Simulation summary

| Formula | Space group | System | Theory | Result |
|---|---|---|---|---|
| TiO₂ | Fd3̄m | +2.25% biaxial strain in the (001) plane | DFT-PBE | E_strain 4.691 meV atom⁻¹; mean in-plane stress σ∥ (positive = tensile) 1.364 GPa |
| Bi₄P₂Te₅Se | P3m1 | -2% biaxial strain in the (10-10) plane | DFT-PBEsol | E_strain 6.222 meV atom⁻¹; mean in-plane stress σ∥ (positive = tensile) -1.773 GPa |
| WMo | Ama2 | +3.6% biaxial strain in the (010) plane | EAM (force field) | E_strain 58.41 meV atom⁻¹; mean in-plane stress σ∥ (positive = tensile) 15.38 GPa |
| YRe₂SiC | Cmcm | +2% biaxial strain in the (001) plane, other dimensions held | PET-OMat-S (machine-learned potential) | E_strain 17.23 meV atom⁻¹; mean in-plane stress σ∥ (positive = tensile) 8.261 GPa |
| 2H-SnS₂ | P3̄m1 | -1% biaxial strain in the (0001) plane | MACE-MPA-0+D3(BJ) (machine-learned potential) | E_strain 2.572 meV atom⁻¹; mean in-plane stress σ∥ (positive = tensile) -1.889 GPa |
| C | R-3m | +2.4% biaxial strain in the (0001) plane, other dimensions held | GFN1-xTB (tight binding) | E_strain 43.04 meV atom⁻¹; mean in-plane stress σ∥ (positive = tensile) 31.12 GPa |
| ScInN2 | R-3m | -0.75% biaxial strain in the (0001) plane | AM05 | E_strain 1.944 meV atom⁻¹; mean in-plane stress σ∥ (positive = tensile) -3.424 GPa |
| Ti2WAl5 | Pmm2 | -1% biaxial strain in the (001) plane | EAM (force field) | E_strain 0.567 meV atom⁻¹; mean in-plane stress σ∥ (positive = tensile) -0.548 GPa |
| lanarkite-type Pb₂MoO₅ | - | +2% uniaxial strain along [100] | DFT-PBEsol | E_strain 0.965 meV atom⁻¹; σ_uniaxial (tensile > 0) 1.106 GPa |
| Sr2TiSnO6 | P4mm | +2.25% biaxial strain in the (001) plane | DFT (LDA) | E_strain 13.40 meV atom⁻¹; mean in-plane stress σ∥ (positive = tensile) 7.736 GPa |
| In3P2As | Imm2 | +4.5% uniaxial strain along [100], other dimensions held | DFT-PBE | E_strain 15.81 meV atom⁻¹; σ_uniaxial (tensile > 0) 3.983 GPa |
| beta-Y₂Si₂O₇ | C2/m | +1% uniaxial strain along [001], other dimensions held | MACE-MPA-0 (machine-learned potential) | E_strain 0.769 meV atom⁻¹; σ_uniaxial (tensile > 0) 1.823 GPa |